Relaxed structures from a DFT study of Ga on Al's site next to Y on Al's site in Al2O3 (R-3c)

They can include metastable forms, forms that only their symmetry keeps from distorting, and reference structures, such as a clean host or a free molecule. Many lattices were held, and may come from another functional. Learned potentials proposed many of the starting structures, and made any amorphous part.

A supercell with the defect (74 Al, 1 Ga, 114 O and 1 Y atoms, charge -1, net moment 1 μB), relaxed in HSE06:
190
Lattice="4.7596 10.9917 -4.3321 7.1393 -9.6178 -4.3321 -11.8989 -1.374 -4.3321" pbc="T T T"
Al -0.002 -0.029 -11.124
Al 0.02 -2.782 -10.629
Al -2.363 1.364 -10.592
Al 2.39 1.375 -10.608
O -0.678 -1.307 -9.892
O -0.918 -4.153 -9.79
O -3.102 -2.875 -9.777
O 1.67 -2.872 -9.765
O 4.049 -1.267 -9.754
O -3.307 0.01 -9.75
O 1.515 -0.023 -9.781
O -0.675 1.292 -9.812
O 1.666 2.858 -9.756
O -0.914 4.146 -9.783
O -3.12 -5.388 -9.749
O 6.211 0.006 -9.733
O 4.027 1.261 -9.749
O -3.102 2.839 -9.712
O -3.11 5.379 -9.745
Al -4.766 -5.496 -8.905
Al -0.011 -5.491 -8.903
Al -2.319 -1.429 -8.906
Al 2.424 -1.411 -8.911
Al 7.138 -1.375 -8.905
Al -4.813 2.746 -8.905
Al 4.754 2.744 -8.901
Al 0.021 2.779 -8.924
Al -2.383 6.875 -8.909
Al -4.844 -0.035 -8.481
Al 0.151 -0.021 -8.534
Al -4.758 -8.243 -8.422
Al -2.384 -4.15 -8.438
Al 2.379 -4.129 -8.419
Al 4.767 0.002 -8.42
Al 9.521 -0.007 -8.427
Al 2.401 4.12 -8.423
Al -2.374 4.154 -8.435
Al -4.747 8.243 -8.436
O -1.41 -0.276 -7.897
O -3.913 -1.38 -7.685
O -3.828 -9.628 -7.599
O -6.412 -8.354 -7.585
O -1.663 -8.356 -7.579
O -4.03 -6.758 -7.585
O 0.715 -6.75 -7.567
O -6.219 -5.494 -7.591
O -1.463 -5.513 -7.584
O -4.04 -4.235 -7.587
O 0.732 -4.241 -7.582
O 5.495 -4.232 -7.577
O -1.606 -2.737 -7.648
O -6.426 -2.637 -7.587
O 3.14 -2.649 -7.595
O 7.863 -2.635 -7.586
O 0.991 -1.405 -7.611
O 5.686 -1.378 -7.586
O 10.445 -1.396 -7.621
O -6.468 -0.121 -7.595
O 3.127 -0.117 -7.583
O 7.869 -0.11 -7.583
O -4.331 1.493 -7.623
O 0.753 1.484 -7.597
O 5.484 1.488 -7.594
O 10.244 1.489 -7.603
O 3.308 2.741 -7.584
O -6.299 2.805 -7.561
O 8.064 2.753 -7.579
O -1.326 2.913 -7.626
O -4.03 3.998 -7.576
O 0.795 4.036 -7.568
O 5.478 4.018 -7.577
O -6.398 5.61 -7.598
O -1.645 5.629 -7.584
O 3.118 5.611 -7.581
O -3.831 6.866 -7.59
O 0.922 6.857 -7.558
O -6.387 8.123 -7.634
O -1.659 8.137 -7.579
O -4.022 9.728 -7.589
O 3.293 -5.466 -7.536
Y -2.393 1.193 -6.903
Al -4.762 -2.723 -6.763
Al 0.001 -2.743 -6.77
Al 7.138 1.384 -6.753
Al -7.125 -6.871 -6.74
Al -2.387 -6.87 -6.736
Al 2.36 -6.843 -6.705
Al 4.772 -2.752 -6.739
Al 9.517 -2.743 -6.749
Al -7.155 1.385 -6.739
Al 2.385 1.362 -6.736
Al -4.747 5.491 -6.74
Al 0.007 5.488 -6.735
Al 4.761 5.498 -6.735
Al -2.385 9.616 -6.73
Al -4.758 -5.474 -6.266
Al -0.008 -5.488 -6.257
Al -7.148 -1.369 -6.266
Al 2.383 -1.39 -6.263
Al 7.142 -1.369 -6.262
Al -9.533 2.751 -6.258
Al 4.742 2.751 -6.27
Al -2.369 6.866 -6.264
Al 2.373 6.874 -6.252
Al 7.144 6.863 -6.261
Al 2.379 -9.6 -6.215
Al 4.758 -5.497 -6.245
Al -4.804 2.763 -6.223
Al 0.028 2.768 -6.246
Ga -2.371 -1.409 -6.022
O 6.368 0.113 -5.456
O 6.376 2.638 -5.46
O 4.031 -9.732 -5.398
O 1.635 -8.126 -5.376
O 6.411 -8.131 -5.41
O -0.922 -6.869 -5.41
O 3.833 -6.855 -5.384
O -3.106 -5.618 -5.418
O 1.643 -5.609 -5.399
O 6.412 -5.607 -5.408
O -5.518 -4.013 -5.422
O -0.729 -4.015 -5.409
O 4.049 -4.012 -5.403
O -3.373 -2.858 -5.37
O 1.509 -2.786 -5.426
O -8.063 -2.747 -5.419
O 6.22 -2.743 -5.418
O -10.242 -1.49 -5.413
O -5.504 -1.482 -5.41
O -0.547 -1.522 -5.364
O 4.03 -1.496 -5.421
O -7.886 0.111 -5.419
O 1.674 0.111 -5.413
O -10.447 1.376 -5.412
O -5.742 1.391 -5.386
O 3.832 1.376 -5.42
O -7.899 2.641 -5.402
O 1.668 2.64 -5.411
O -5.504 4.249 -5.406
O -0.721 4.247 -5.405
O 4.019 4.24 -5.423
O -3.297 5.503 -5.417
O 1.461 5.5 -5.403
O 6.209 5.498 -5.418
O -0.727 6.762 -5.415
O 4.032 6.761 -5.425
O 6.422 8.345 -5.427
O 1.65 8.355 -5.411
O 3.835 9.615 -5.418
O -0.841 1.417 -5.312
O -3.189 2.714 -5.319
O -3.26 0.203 -5.141
Al 4.757 -8.239 -4.57
Al -2.37 -4.157 -4.551
Al 2.399 -4.131 -4.573
Al -9.526 -0.005 -4.582
Al 4.73 -0.012 -4.58
Al -2.386 4.138 -4.558
Al 2.378 4.124 -4.57
Al 4.769 8.25 -4.592
Al -4.862 0.007 -4.491
Al 0.033 0.018 -4.538
Al 2.373 -6.872 -4.075
Al -4.774 -2.765 -4.077
Al 0.036 -2.755 -4.088
Al 4.761 -2.75 -4.093
Al -7.171 1.397 -4.088
Al 2.385 1.378 -4.088
Al 0.001 5.497 -4.091
Al 4.73 5.514 -4.091
Al -2.438 1.405 -4.032
O -1.653 -2.854 -3.258
O 3.29 -0.011 -3.255
O 3.082 5.387 -3.26
O 3.113 -5.39 -3.234
O 0.933 -4.128 -3.245
O 3.118 -2.868 -3.245
O -4.074 -1.286 -3.193
O 0.747 -1.267 -3.219
O -6.255 0.013 -3.228
O -1.452 0.003 -3.225
O 0.755 1.258 -3.216
O -1.662 2.873 -3.214
O 3.098 2.865 -3.247
O 0.914 4.118 -3.246
O -4.076 1.291 -3.131
Al -2.392 -1.369 -2.405
Al 2.384 -1.382 -2.405
Al -0.002 2.744 -2.401
Al 0.002 -0.006 -1.916
